Calculated properties

MgMnF₆ [R3̄] was studied in spin-polarised G0W0@HSE06, where its height of the lowest empty d state above the conduction band bottom from one-shot GW on top of HSE06 equals 0.00 eV.
ilmenite-type NiMnO₃ (start: HSE06) was studied in spin-polarised G0W0@HSE06, where its height of the lowest empty d state above the conduction band bottom from one-shot GW on top of HSE06 equals 0.00 eV.